## tetragonal Ti₄RhPd (space group P4/mmm, tetragonal), neutral Rh vacancy defect, 54-site supercell, all Δμ = 0 relative to the elemental phases
MACE-MPA-0 (machine-learned potential) results
formation energy E_f: 2.61 eV

## trigonal LiBa₃Ta₂O₉ (space group P3̄m1, trigonal), neutral O vacancy defect (next to 1 Li and 1 Ta), 30-site supercell, all Δμ = 0 relative to the elemental phases
HSE06 results
remark: doubtful: it includes the strain energy of another functional's geometry
formation energy E_f: -2.10 eV

## CsIn5S8 (space group C2/m), neutral S vacancy (site 2 of 4), 28-atom cell, from the pure elements
PBEsol results
formation energy E_f: 2.03 eV

## LaMn2Rh3 (space group P6/mmm), neutral La-on-Mn antisite, 36-atom cell, from the pure elements
PET-OMat-S (machine-learned potential) results
formation energy E_f: 0.22 eV

## orthorhombic InGa₆As₅Sb₂ (space group Imm2, orthorhombic), neutral As vacancy defect (site 5 of 5), 28-site supercell, all Δμ = 0 relative to the elemental phases
HSE06 results
remark: doubtful: it includes the strain energy of another functional's geometry
formation energy E_f: 3.36 eV

## orthorhombic Sc₅In₃N₈ (space group Pmmm, orthorhombic), neutral In vacancy defect (site 3 of 3), 32-site supercell, all Δμ = 0 relative to the elemental phases
LDA results
remark: doubtful: it includes the strain energy of another functional's geometry
formation energy E_f: 4.84 eV

## rhombohedral YNiCuZn (space group R3m, rhombohedral), neutral Ni antisite on the Y site, 32-site supercell, all Δμ = 0 relative to the elemental phases
HSE06 results
remark: doubtful: it includes the strain energy of another functional's geometry
formation energy E_f: 3.01 eV

## Al8PAs3Sb4 (space group Pm), neutral Sb vacancy (site 4 of 4), 32-atom cell, from the pure elements
SOGGA results
formation energy E_f: 2.64 eV

## monoclinic CdInGaO₄ (space group Cm, monoclinic), neutral Cd vacancy defect, 28-site supercell, all Δμ = 0 relative to the elemental phases
PBEsol results
formation energy E_f: 4.74 eV

## Zn5SSe3Te (space group Cm), neutral F interstitial, 30-atom cell, from the pure elements
r2SCAN results
formation energy E_f: -2.17 eV

## tetragonal MnPd₆Bi (space group P4/mmm, tetragonal), neutral Pd vacancy defect (next to 4 Bi and 8 Pd), 32-site supercell, all Δμ = 0 relative to the elemental phases
PBEsol results
formation energy E_f: 0.67 eV

## trigonal Cd₃Hg₃S₅Te (space group P3m1, trigonal), neutral Cd vacancy defect (site 2 of 3), 36-site supercell, all Δμ = 0 relative to the elemental phases
r2SCAN results
formation energy E_f: 3.98 eV

## Ba3CaRu2O9 (space group P63/mmc), neutral Ca-on-Ba antisite (site 1 of 2), 30-atom cell, from the pure elements
MACE-MPA-0 (machine-learned potential) results
remark: not the ground state
formation energy E_f: 0.46 eV

## tetragonal KTl₂TaSe₄ (space group I4̄2m, tetragonal), neutral Se vacancy defect, 32-site supercell, all Δμ = 0 relative to the elemental phases
r2SCAN results
formation energy E_f: 4.14 eV

## tetragonal LaPd₂O₄ (space group I4₁/a, tetragonal), neutral La antisite on the Pd site, 28-site supercell, all Δμ = 0 relative to the elemental phases
HSE06 results
remark: doubtful: it includes the strain energy of another functional's geometry
formation energy E_f: -6.21 eV

## Sn4GeSi9 (space group Cm), neutral Sn vacancy (site 1 of 4), 42-atom cell, from the pure elements
r2SCAN results
formation energy E_f: -0.36 eV

## orthorhombic NbCrCo (space group Amm2, orthorhombic), neutral Nb antisite on the Co site (next to 4 Co, 2 Cr and 6 Nb), 36-site supercell, all Δμ = 0 relative to the elemental phases
HSE06 results
remark: doubtful: it includes the strain energy of another functional's geometry
formation energy E_f: 0.03 eV

## orthorhombic K₂CdSn (space group Cmcm, orthorhombic), neutral Cd vacancy defect, 32-site supercell, all Δμ = 0 relative to the elemental phases
PET-OMat-S (machine-learned potential) results
formation energy E_f: 1.12 eV

## hexagonal Sr₂NiCuAs₂ (space group P6̄m2, hexagonal), neutral As vacancy defect (next to 3 Ni), 24-site supercell, all Δμ = 0 relative to the elemental phases
PBEsol results
formation energy E_f: 3.79 eV

## Zr2MoRh (space group P4/mmm), neutral Rh vacancy, 32-atom cell, from the pure elements
MACE-MPA-0 (machine-learned potential) results
formation energy E_f: 2.34 eV

## Sc2InGaN4 (space group Pmmm), neutral Sc vacancy, 32-atom cell, from the pure elements
PBEsol results
remark: doubtful
formation energy E_f: 9.29 eV

## trigonal HfSnPtS₆ (space group P3m1, trigonal), neutral S vacancy defect (site 1 of 6), 36-site supercell, all Δμ = 0 relative to the elemental phases
LDA results
remark: doubtful: it includes the strain energy of another functional's geometry
formation energy E_f: 2.98 eV

## cubic IrCu₇ (space group Fm3̄m, cubic), neutral interstitial C atom, 32-atom host supercell, Cu-rich regime
PBEsol results
formation energy E_f: 1.53 eV

## LaTi2AlO6 (space group Pmc21), neutral Al vacancy, 40-atom cell, from the pure elements
HSE06 results
remark: doubtful: it includes the strain energy of another functional's geometry
formation energy E_f: -1.75 eV

## monoclinic Li₂ThTl₂S₄ (space group C2/m, monoclinic), neutral Th vacancy defect, 36-site supercell, all Δμ = 0 relative to the elemental phases
HSE06 results
remark: doubtful: it includes the strain energy of another functional's geometry
formation energy E_f: 8.51 eV

## tetragonal Y₂Sc₂O (space group P4/mmm, tetragonal), neutral Sc vacancy defect (12-fold site), 30-site supercell, all Δμ = 0 relative to the elemental phases
MACE-MPA-0 (machine-learned potential) results
remark: doubtful: it relaxed to a cell whose proportions differ from the given one's by over 8%
formation energy E_f: 1.55 eV

## AgNiTe2 (space group R-3m), neutral Te vacancy, 28-atom cell, from the pure elements
LDA results
remark: doubtful: it includes the strain energy of another functional's geometry
formation energy E_f: 1.71 eV

## triclinic Hf₅Ti₃C₈ (space group P1, triclinic), neutral Ti vacancy defect (site 1 of 3), 48-site supercell, all Δμ = 0 relative to the elemental phases
PBEsol results
formation energy E_f: 9.46 eV

## Bi4Se2S (space group R-3m), neutral B interstitial, 28-atom cell, from the pure elements
vdW-DF2 results
remark: doubtful: it includes the strain energy of another functional's geometry
formation energy E_f: 2.97 eV

## monoclinic LiYbW₂O₈ (space group P2/c, monoclinic), neutral W vacancy defect, 48-site supercell, all Δμ = 0 relative to the elemental phases
PBEsol results
remark: doubtful
formation energy E_f: 12.16 eV

## trigonal Mg₃Y₃PtGa₂ (space group P31m, trigonal), neutral Y antisite on the Mg site, 27-site supercell, all Δμ = 0 relative to the elemental phases
r2SCAN+SOC results
remark: doubtful: it includes the strain energy of another functional's geometry
formation energy E_f: 0.17 eV

## Hf4Ru7Si6 (space group Im-3m), neutral Hf vacancy, 34-atom cell, from the pure elements
HSE06 results
remark: doubtful: it includes the strain energy of another functional's geometry
formation energy E_f: 5.62 eV